First-principles data

Task: estimate the r2SCAN+U result for a (1 0 1) slab of Ni3Nd4O8 (space group I4/mmm) (terminated by half a layer of O, with Nd, O, Nd, O and NiO beneath, from the bulk band edges) (remark: 4f levels left out).
Answer: valence band maximum below the vacuum level 3.58 eV

Task: estimate the DFT (r2SCAN) result for a (0 1 0) slab of IrP3O9 (space group P-1) (terminated by half a layer of O, with half a layer of Ir, half a layer of O and O beneath, from the bulk band edges).
Answer: valence band maximum below the vacuum level 7.92 eV

Task: estimate the r2SCAN+U result for a (0 1 0) slab of MoNbO4 (space group Cmmm) (O-terminated, with NbMoO2 beneath, from the bulk band edges).
Answer: valence band maximum below the vacuum level 5.44 eV

Q: What does hybrid DFT (HSE06) give for a (1 0 2) slab of GaInCu2Se4 (space group I-4) (Se-terminated, with Cu2InGaSe2 beneath, from the bulk band edges)?
A: The valence band maximum below the vacuum level is 5.64 eV.

Task: estimate the hybrid DFT (HSE06) result for a (0 1 0) slab of V2Se9 (space group C2/c) (terminated by 3 Se, with 2 Se beneath, from the bulk band edges).
Answer: valence band maximum below the vacuum level 5.62 eV

Task: estimate the hybrid DFT (HSE06) result for a (1 0 1) slab of dibarium silicide (Ba2Si) (space group Pnma) (BaSi-terminated, with Ba beneath, from the bulk band edges).
Answer: valence band maximum below the vacuum level 2.34 eV

Q: What does hybrid DFT (HSE06) give for a (0 1 0) slab of metavariscite-type InPO4·2H2O (terminated by H (out of OH2), with half a layer of O, OH (out of OH2) and PO beneath, from the bulk band edges)?
A: The valence band maximum below the vacuum level is 8.71 eV.

Task: estimate the r2SCAN+rVV10 result for a (0 1 0) slab of sodium tetraamidogallate (NaGa(NH2)4) (space group P21/c) (terminated by 2 H (out of N6H4), with N (out of NaGaNH2), 2 H, H, NaGaH2 (out of NaGaNH2), H, N6H2 (out of N6H4), H and NaGaNH2 beneath, from the bulk band edges).
Answer: valence band maximum below the vacuum level 5.76 eV

Q: What does r2SCAN+rVV10 give for the (10-14) surface of CdS (space group R3m) (ending in Cd over Cd and S, from the bulk band edges)?
A: The valence band maximum below the vacuum level is 5.73 eV.
Measurements on CdS (phase not stated) find an ionisation energy of 7.26 eV (photothreshold).

Task: estimate the r2SCAN+rVV10 result for a (-2 1 1) slab of In4Cu3AgTe8 (space group P1) (terminated by half a layer of Te, with AgCu3In4Te4 beneath, from the bulk band edges).
Answer: valence band maximum below the vacuum level 4.84 eV

Task: estimate the r2SCAN+U result for the (110) surface of α-FeSO4 (space group Cmcm) (ending in O over S and 2 O, from the bulk band edges).
Answer: valence band maximum below the vacuum level 8.41 eV

Task: estimate the DFT (r2SCAN) result for a (0 0 1) slab of Sc2Ba3O5S (space group P4/mmm) (terminated by half a layer of S, with Ba beneath, from the bulk band edges).
Answer: valence band maximum below the vacuum level 5.10 eV

Task: estimate the hybrid DFT (HSE06) result for a (1 0 0) slab of calcium indate (CaIn2O4) (space group Fd-3m) (terminated by half a layer of Ca, with 2 O beneath, from the bulk band edges).
Answer: valence band maximum below the vacuum level 6.51 eV

Q: What does DFT (r2SCAN) give for the (10-10) surface of BaAg2MgV2O8 (space group P-3) (ending in AgO (out of AgVO2) over VO (out of AgVO2) and O, from the bulk band edges)?
A: The valence band maximum below the vacuum level is 6.50 eV.

Q: What does hybrid DFT (HSE06) give for a (0 1 1) slab of β-rhenium tetrachloride (space group P2/c) (Cl-terminated, with Cl, Cl and Cl beneath, from the bulk band edges)?
A: The valence band maximum below the vacuum level is 7.47 eV.

Task: estimate the hybrid DFT (HSE06) result for a (0 0 1) slab of ZnHgTe2 (space group P-4m2) (terminated by half a layer of Hg, with Te beneath, from the bulk band edges).
Answer: valence band maximum below the vacuum level 5.11 eV